{"compound": "Si substituting for one Al atom in the first atomic layer of Al-terminated γ-TiAl(110)", "system": "reference cell for Miller indices: 4 atoms", "method": "r²SCAN+rVV10 on rescaled rev-vdW-DF2 geometries", "remark": "the same calculation in rev-vdW-DF2 missed its lab check on pure metals; the slab may have a lower magnetic state", "substitution energy of Si for Al relative to bulk Si and bulk Al [eV]": -0.44, "E_seg (vs. equivalent site 5.5 Å deep, negative when this site is preferred) [eV]": -0.08}
{"compound": "slab model of the monoclinic Hf0.5Zr0.5O2 (110) surface (P21/c, free-standing, 12 cation layers)", "system": "bare, with alternating planes of hafnium and zirconium", "method": "r²SCAN+rVV10", "remark": "not checked against measurements", "surface energy γ (mean of both faces) [J m-2]": 1.81, "energy above the bulk monoclinic (P21/c) polymorph [meV per cation]": 359.6, "bulk energy of the parent phase with respect to monoclinic P21/c bulk [meV per cation]": 0.4, "size of the vacuum-level shift from one face to the other [eV]": 0.11}